First-principles data

Task: estimate the r2SCAN result for monoclinic B4O7Sn (space group P2/c).
Answer: shear modulus 19 GPa and Young's modulus 48 GPa

Task: estimate the r2SCAN result for orthorhombic Hf2N3O2Ta (space group Cmcm).
Answer: shear modulus 92 GPa and Young's modulus 242 GPa